Q: What does HISS give for Ga on Si's site near the interface of amorphous SiO2 on amorphous InGaZnO4 (0.3 Å into the amorphous SiO2 from interface 2, at a site bonded to 4 O) (remark: one site in one model; involves a charge at which the stack's own anions bond to each other; the same calculation in HSE06 missed its lab check)?
A: The transition level above valence band of amorphous InGaZnO4 (+1/0) is 0.95 eV.

Q: What does HISS give for C on O's site with added H near the interface of amorphous Al2O3 on amorphous InGaZnO4 (1.2 Å into the amorphous InGaZnO4 from interface 1) (remark: one site in one model; a metastable level in HSE06; the passivant doesn't stay bonded at the defect; includes a wider rearrangement of the stack; an unsure charge correction; its depth differs with its charge; the same calculation in HSE06 missed its lab check)?
A: The transition level above valence band of amorphous InGaZnO4 (+6/+5) is 1.40 eV.

Task: estimate the HISS result for Zn replacing Hf near the interface of an amorphous HfO2 layer on amorphous InGaZnO4 (0.5 Å from interface 2 in a-HfO2, coordinated by 8 O) (remark: one site in one model; a metastable level in HSE06; involves a charge at which the stack's own anions bond to each other; not converged with the cell's size; the same calculation in HSE06 missed its lab check).
Answer: transition level above valence band of amorphous InGaZnO4 (0/-1) 2.43 eV